{"formula": "stannite copper cadmium tin selenide", "sg": "I-42m", "case": "-2.4% (100) biaxial strain", "xc": "PBEsol", "elastic strain energy [meV/atom]": 5.309, "average in-plane stress (σxx + σyy)/2 (tensile > 0) [GPa]": -1.501}
{"formula": "Li7O2Cl3", "sg": "I4/mmm", "case": "pressure: 3 GPa", "xc": "r2SCAN", "total (electronic + ionic) dielectric constant": 13.5}